DFT results

When Ge5Te6 (C2/m) is calculated with r²SCAN+rVV10, the unit-cell parameter a is 7.017 angstrom, the b lattice parameter is 4.059 angstrom and the c lattice constant is 21.08 angstrom. We ran DFT-r2SCAN on Hg substituting for In (next to 1 P and 3 Sb) in In3Ga3PSb5 (Cm) (1 in 9) and found that its unit-cell parameter a is 14.60 angstrom, its b lattice parameter is 4.360 angstrom, its c lattice constant is 12.55 angstrom, its mean dopant–neighbour distance over the 4 closest atoms is 2.741 angstrom and its volume change per atom is -0.380 %. When the (0001) surface of MgPd4Sn2 (R-3m) (7.2 Å film) is calculated with DFT-r2SCAN, the surface energy σ is 0.72 J/m^2. When the (11-20) surface of Mo2CoNiSi2 (R3m) (3.9 Å film) is calculated with DFT (LDA) (remark: doubtful: it includes the strain energy of another functional's geometry), the surface energy σ is 2.35 J/m^2. When a (001) surface slab of Hf$_{2}$CoNi$_{6}$ (about 12 Å thick, orientation given in the ordered crystal's axes, with palladium in place of the outermost nickel) is calculated with TM, the total magnetic moment per atom is 0.16 μB/atom. When the Sc$_{3}$Pd$_{2}$ (110) surface (P4/mmm, #123) (film thickness 9.2 Å) is calculated with DFT-r2SCAN, the mean nearest-neighbor separation is 2.768 angstrom, the height difference between the highest and lowest nuclei in the film is 6.991 angstrom and the shortest interatomic distance is 2.674 angstrom. We ran DFT-PBEsol on the NbPd$_{3}$Zn$_{2}$ (110) surface (P4/mmm, #123) (film thickness 4.0 Å) and found that its work function is 4.54 eV. We ran DFT-r2SCAN on a Cl$_{\mathrm{Se}}$ center in ordered BaSe$_{0.5}$Te$_{0.5}$ (Pmmn, #59) (1 of 8 replaced) and found that its unit-cell parameter a is 4.822 angstrom, its b lattice parameter is 6.869 angstrom, its c lattice constant is 9.678 angstrom, its mean dopant–neighbour distance over the 6 closest atoms is 3.455 angstrom and its volume change per atom is -0.667 %. When the Rh$_{2}$Ni$_{3}$ (001) surface (Immm, #71) (film thickness 19.2 Å) is calculated with HSE12s (remark: doubtful: the cells may be in different spin or electronic states, so their differences needn't come from the stated change), the total magnetic moment per atom is 1.10 μB/atom. When ordered AlP$_{0.6}$Sb$_{0.4}$ (Imm2, #44) is calculated with PET-OMAD-S (machine-learned potential), the min. optical phonon freq. at Γ (imag. as negative) is 59.27 cm⁻¹. When a Hg$_{\mathrm{In}}$ center (site 1 of 2) in CsInBr$_{3}$ (I4/mmm, #139) (1 of 6 replaced) is calculated with DFT-HSE06, the theoretical maximum gap around the Fermi energy is 0.226 eV and the theoretical HOMO-LUMO gap is 0.000 eV. When HfTi4NbN6 (P3m1) is calculated with DFT (LDA), the density of electronic states g(E) within roughly 0.4 eV on either side of the Fermi level is 0.414 states/eV per atom. We ran DFT-PBEsol on the Sc$_{3}$RuPt$_{2}$ (110) surface (P4/mmm, #123) (film thickness 4.6 Å) and found that its theoretical energy band gap is 0.00 eV. We ran PET-OMAD-S (machine-learned potential) on Ba$_{3}$Sr$_{2}$Ca (Cmmm, #65) and found that its volume is 52.7 Å^3/atom. We ran HISS on the TiNb$_{2}$CN$_{2}$ (110) surface (I4/mmm, #139) (film thickness 8.7 Å) and found that its density of electronic states g(E) within roughly 0.2 eV on either side of the Fermi level is 0.302 states/eV per atom. When Cd$_{8}$O$_{2}$SeS$_{5}$ (Pm, #6) is calculated with DFT-PBEsol, the hole conductivity effective mass (directional harmonic mean) is 0.248 m_0 and the ΔE$_{mix}$ vs. Pmn21 Cd$_{4}$OS$_{3}$ and Pmn21 Cd$_{4}$OSe$_{3}$ is 0.184 meV per atom.